{"compound": "Rb3AgMg4Sb4", "space_group": "I4mm", "method": "DFT (PBEsol)", "remark": "doubtful: the cell and its end members may not have kept one structure", "mixing enthalpy with respect to P4/nmm RbMgSb and P4/nmm AgMgSb [meV atom⁻¹]": 44.58}